Simulation summary

## trigonal Au₂CrO₂ (P3̄m1, trigonal), keeping the Ag₂CrO₂ lattice
DFT-PBEsol results
spin polarisation near the Fermi level: 86.78 %
largest spin moment on one atom: 2.296 μB

## rhombohedral InCrO₂ (R3̄m, rhombohedral), +1.5% biaxial strain in (112̄0), no Poisson relaxation
HLE17 results
remark: doubtful
spin polarisation near the Fermi level: 12.28 %

## Sc3CoIn2 (P4/mmm), +2.4% biaxial strain in the (110) plane
WC results
remark: doubtful
spin polarisation near the Fermi level: -6.64 %

## hexagonal CrPb₂ (P6₄22, hexagonal)
LAK results
spin polarisation near the Fermi level: 6.40 %
largest spin moment on one atom: 4.103 μB